Simulation summary

Compound; Symmetry; System; Method; Remark; Result; experiment
ordered InSe0.875S0.125; P3m1; neutral vacancy on the indium sublattice (site 2 of 8), 48-atom cell; HISS; -; "calculated largest energy gap near the Fermi level 0.343 eV; calculated energy of the lowest unoccupied state relative to the highest occupied state 0.000 eV"; -
Y3Sc2AlN6; C2/m; -; SG4; doubtful: it includes the strain energy of another functional's geometry; E_form -1.6 eV atom⁻¹; -
(010) CrRu2 surface; Pnma; 4.0 Å film; PBEsol; -; net magnetic moment μ 0.4 μ_B/atom; -
GeSiS3; P2_1/c; two-dimensional (2D) nanosheet, 2 layers; LDA; -; EA 3.9 eV; -
chalcopyrite CdGeAs2; -; palladium on the germanium site, 1 in 8; HSE06; -; "calculated largest energy gap near the Fermi level 0.226 eV; calculated energy of the lowest unoccupied state relative to the highest occupied state 0.000 eV"; undoped CdGeAs2 (chalcopyrite, I-42d): band gap 0.53 eV (298 K)
CrTaC2; P4/mmm; (110) surface, 6.5 Å film; LDA; doubtful: it includes the strain energy of another functional's geometry; E_surf 1.7 J m-2; -
Mg3HfTi2Pd6; Cmmm; -; r²SCAN; -; volume per atom 16 Å^3/atom; -
(001) La8Al2Ge surface; C2/m; 13.4 Å film; r²SCAN; -; work function Φ 2.7 eV; -
Ga8Te2Se3S3; P1; neutral Te vacancy (site 2 of 2), 32-atom cell; vdW-DF-C09; -; "calculated largest energy gap near the Fermi level 0.311 eV; calculated energy of the lowest unoccupied state relative to the highest occupied state 0.311 eV"; -
γ-MoC; P-6m2; Ni substituting for Mo, 1 in 18; HSE06; -; density of states within about 0.4 eV of the Fermi energy 0.213 states/eV per atom; -
antifluorite Mg2Pb; -; gold on the magnesium site, 1 in 16; r²SCAN; -; density of states within about 0.4 eV of the Fermi energy 0.157 states/eV per atom; -
WCo2Ni; I4/mmm; -; r²SCAN; -; E_form 0.1 eV atom⁻¹; -
Pd2PtSn2; Cmc21; -; HISS; -; calculated bandgap energy 0.0 eV; -
TiTaC; P3m1; -; WC; -; "density of states within about 0.2 eV of the Fermi energy 0.987 states/eV per atom; mean Fermi velocity ⟨vF⟩ 2.661 10⁵ m/s"; -
InSb; P3m1; palladium on the indium site, 1 in 18; r²SCAN; -; "cell parameter a 4.582 Å; c 7.620 Å; mean dopant–neighbour distance over the 4 closest atoms 2.608 Å; relative variation of the volume per atom -1.670 %"; -
Ca2Ru2O7; I4_1/amd; zinc on the ruthenium site, 1 in 8; HSE06; doubtful: the cell isn't fully relaxed; density of states within about 0.4 eV of the Fermi energy 0.144 states/eV per atom; -
Ba3MgY3Se8; R-3m; Te substituting for Se (6-fold site), 1 in 16; PBEsol; -; substitutional energy 1.1 eV; -
Ba2Sr3In5Sn; P-6m2; neutral vacancy on the strontium sublattice (14-fold site), 33-atom cell, from the pure elements; r²SCAN; -; formation energy E_f 1.2 eV; -
SrCaMnO4; I4mm; -; PBEsol; -; maximum site-projected spin moment 2.322 Bohr magnetons; -
SnSi2N4; Cc; O substituting for N (site 2 of 4), 1 in 16; r²SCAN; -; substitutional energy -1.1 eV; -
CaNi2Ga; P63/mmc; (10-10) surface, 3.5 Å film; MACE-MPA-0 (machine-learned potential); -; E_surf 1.4 J m-2; -
Ir3Se2Te4; C2/m; -; SevenNet-l3i5 (machine-learned potential); -; volume per atom 23 Å^3/atom; -
Mg3In2SnO8; Cm; -; r2SCAN+D3(BJ)-ATM; -; "calculated largest energy gap near the Fermi level 2.059 eV; calculated energy of the lowest unoccupied state relative to the highest occupied state 2.059 eV"; -
(110) CaLaCuGa surface; F-43m; 7.7 Å film; HSE06; -; work function Φ 3.2 eV; -